{"formula": "AlScY", "sg": "Pnma", "xc": "r2SCAN meta-GGA", "formation enthalpy [eV/atom]": -0.34}
{"formula": "Ge2SiN4", "sg": "R-3", "xc": "r2SCAN meta-GGA", "formation enthalpy [eV/atom]": -0.52}
{"formula": "GaCrSiO5", "sg": "Pnnm", "xc": "r2SCAN meta-GGA", "formation enthalpy [eV/atom]": -2.53}
{"formula": "rock salt scandium(II) oxide", "xc": "r2SCAN+rVV10", "formation enthalpy [eV/atom]": -3.19}
{"formula": "HfTaV2ReOs", "sg": "Cm", "xc": "r2SCAN meta-GGA", "formation enthalpy [eV/atom]": -0.41}
{"formula": "NaBaH3", "sg": "Pnma", "xc": "r2SCAN meta-GGA", "formation enthalpy [eV/atom]": -0.47}
{"formula": "Ni4GeAs", "sg": "Pnma", "xc": "r2SCAN meta-GGA", "formation enthalpy [eV/atom]": -0.23}
{"formula": "OsReB3", "sg": "Pnnm", "xc": "r2SCAN meta-GGA", "formation enthalpy [eV/atom]": -0.37}
{"formula": "Cu3TlO2", "sg": "R-3m", "xc": "r2SCAN+U+rVV10", "formation enthalpy [eV/atom]": -0.57}
{"formula": "Rh2Pt2La7KTe6", "sg": "P-3m1", "xc": "r2SCAN+rVV10", "formation enthalpy [eV/atom]": -1.50}
{"formula": "zinc orthosilicate phase II", "experiment": "Zn2SiO4 (willemite, R-3): formation enthalpy -2.345 eV/atom (298 K)", "xc": "HSEsol", "formation enthalpy [eV/atom]": -2.22}
{"formula": "Al9NiNb4Zr2Mg2Sc2", "sg": "R-3m", "xc": "r2SCAN meta-GGA", "formation enthalpy [eV/atom]": -0.42}